{"compound": "unsupported (0001)-oriented slab of 4 cation layers from the P-3m1 hexagonal polymorph of La2O3", "system": "indexed on a 3.9 × 3.9 × 6.1 Å cell, 2×2 supercell, 1 O per face each replaced by 2 F, per 53 Å² cell", "method": "r²SCAN+rVV10", "remark": "not checked against measurements; it may have no barrier to the lower form; only metastable", "cation layer 1 effective coordination number (layers numbered from the higher-vacuum-level side)": 5.4, "cation layer 2 effective coordination number (layers numbered from the higher-vacuum-level side)": 5.8, "cation layer 3 effective coordination number (layers numbered from the higher-vacuum-level side)": 5.8, "cation layer 4 effective coordination number (layers numbered from the higher-vacuum-level side)": 5.2}
{"compound": "unsupported (110) slab of rutile GeO2 (space group P42/mnm) containing 4 cation layers", "system": "2×1 slab, coverage of 4 HF per 36 Å² on each face", "method": "r²SCAN+rVV10", "remark": "not checked against measurements", "CN_eff (cation layer 1 from the surface, two-face average)": 6.0, "CN_eff (cation layer 2 from the surface, two-face average)": 6.0}
{"compound": "10-cation-layer free-standing (110) slab of NaCl-type AlN (Fm-3m)", "system": "2×2 slab, coverage of 5 H2O per 46 Å² on each face", "method": "r²SCAN+rVV10", "remark": "not checked against measurements", "CN_eff (cation layer 1 from the surface, two-face average)": 5.8, "CN_eff (cation layer 2 from the surface, two-face average)": 5.9, "CN_eff (cation layer 3 from the surface, two-face average)": 6.0, "CN_eff (cation layer 4 from the surface, two-face average)": 6.0, "CN_eff (cation layer 5 from the surface, two-face average)": 6.0}
{"compound": "freestanding (010)-oriented film of θ-phase Al2O3 (C2/m, 10 cation layers thick)", "system": "indexed in a 11.8 × 2.9 × 5.6 Å basis, double-sided H2O adsorption, 3 per side per 64 Å² cell", "method": "r²SCAN+rVV10", "remark": "not checked against measurements", "CN_eff (cation layer 1 from the surface, two-face average)": 4.1, "CN_eff (cation layer 2 from the surface, two-face average)": 4.9, "CN_eff (cation layer 3 from the surface, two-face average)": 4.8, "CN_eff (cation layer 4 from the surface, two-face average)": 4.9, "CN_eff (cation layer 5 from the surface, two-face average)": 4.9}